Compound & Case & Functional & Ca effective coordination number & d$_{mean}$(Ca), bond length [Å] & Zr effective coordination number & d$_{mean}$(Zr), bond length [Å] & O effective coordination number & d$_{mean}$(O), bond length [Å] \\
\hline
ZrO$_{2}$ in the tetragonal P42/nmc structure with Ca replacing 6.25% of the cations, charge-balanced by vacancies on 3.12% of the O sites & clamped to the polar phase's (111) plane at 0% biaxial strain, in its own lowest orientation, one quasi-random Zr30Ca2O62 cell & r2SCAN+rVV10 & 7.2 & 2.373 & 6.7 & 2.153 & 3.4 & 2.160 \\